Computed values

10H-SiC (#156) was studied in HSE06, where its optical permittivity ε_opt equals 6.45, its min ω_opt(Γ) equals 94 1/cm and its ω_max(Γ) with LO–TO splitting equals 995 1/cm. When SiC (α) is measured, the electronic permittivity is 6.7 (from n squared). Within r2SCAN, Ti₆NiC₄ (#63) is found to have a calculated density of 5.14 g/cm3, a formation energy ΔE_cp relative to the most competing phases of 18 meV per atom, an E_coh per atom of 6.60 eV atom⁻¹ and a density of states at the Fermi energy of 0.31 per eV per atom. Within G0W0 with the Bethe-Salpeter equation (from r2SCAN), ZnSnC₈O₈N₁₂H₂₀Cl₄ (#2) is found to have a calculated optical band gap (G0W0-BSE) of 4.65 eV, a lowest G₀W₀-BSE excitation energy at Q = 0 of 4.66 eV and a calculated binding energy of the exciton associated with the optical gap of 1.60 eV. the CaFe2O4-type NaTi₂O₄ (1 0 0) surface was studied in r2SCAN, where its work function φ equals 2.1 eV. Hg₂NiTeO₆ (#148) was studied in r2SCAN+U+rVV10, where its cell volume per atom equals 12 Å³ per atom. Within r2SCAN+U, ZnCo3Fe8O16 (Cm) is found to have an enthalpy of formation of -1.6 eV atom⁻¹. the Sc₁₂Al₁₁AsN₂₄ (1 3 1̄) surface (#6) was studied in r2SCAN, where its E_surf equals 1.6 J/m^2. Within r2SCAN, La₂ScSi₂ (#127) is found to have a lowest Drude plasma frequency in any crystal direction of 2.27 eV, a largest principal plasma frequency of 2.42 eV, an ω_p,a of 2.42 eV, a plasma energy along the b direction of 2.42 eV, an ω_p,c of 2.27 eV and a v_F (rms) of 2.73 10⁵ m/s. Zn₂TaN₃ (#36) was studied in derived from a search for surface states (r2SCAN), where its surface-to-bulk band gap ratio (semilocal DFT) equals 94 %. Within HSE06, Ba₄Hf₃S₁₀ (#139) is found to have a calculated E_g (direct) of 1.80 eV. Within the study of adsorption in HSE06 (starting from r2SCAN's structures), the Ti₆GaSi (0001) surface (#187) (remark: on one of two sides that nearly tie) is found to have an E_ads(H) from HSE06 of -1.49 eV, an E_ads(S) from HSE06 of -3.48 eV and a difference in adsorption energies (H minus S) at the HSE06 level of 2.00 eV. Ca2CdBi2 (Cmc21) was studied in r2SCAN+rVV10, where its elastic shear modulus equals 22 GPa and its E equals 54 GPa. Within the study of adsorption in HSE06 (starting from r2SCAN's structures), the Zr₂ZnGa₂ (0 0 1) surface (#127) is found to have an E_ads(N) from HSE06 of -3.52 eV. Within PBEsol, WPt₂ (#71) is found to have a calculated band gap of 0.0 eV. Ag2CdSiTe4 (Pc) was studied in HSE06, where its enthalpy of formation equals -0.3 eV atom⁻¹. Within r2SCAN, the (001) surface of Zr4CuGe (P4/mcc) is found to have an E_surf of 1.8 J/m^2. CuInTeS (#24) was studied in HSE06, where its calculated E_g (direct) equals 0.81 eV and its calculated fundamental gap including spin–orbit effects equals 0.68 eV. Sc₃RhO₆ (#148) was studied in G₀W₀@r2SCAN, where its calculated E_g,dir − E_g (G0W0, no excitonic effects) equals 0.00 eV. Within r2SCAN, LiZnBO₃ (#9) is found to have a r2SCAN high-frequency relative permittivity of 2.96. Ti₄ZnN₂ (#63) was studied in HSE06, where its calculated band gap equals 0.0 eV. Within r2SCAN+rVV10, CsLuZnS3 (Cmcm) is found to have a magnetic moment of 0.0 Bohr magnetons per atom. Within r2SCAN, Sc₂RhIn (#123) is found to have a bulk modulus B of 94 GPa. Within r2SCAN, Cs₂TiTe₃O₁₂ (#166) is found to have a magnetic moment of 0.0 Bohr magnetons per atom. Within r2SCAN, Mo₁₃O₃₃ (#5) is found to have a calculated density of 4.88 g/cm3, a formation energy ΔE_cp relative to the most competing phases of 30 meV per atom, an E_coh per atom of 5.71 eV atom⁻¹ and a density of states at the Fermi energy of 0.29 per eV per atom.